Simulation summary

## CuMg6ZnO8 in P4/mmm, (100) surface, ending in CuMg2ZnO4 over Mg4O4
r2SCAN results
work function: 3.99 eV

## CaAgSb(11-20) surface in #186, CaAgSb termination above CaAgSb
r2SCAN+rVV10 results
surface energy: 0.95 J/m²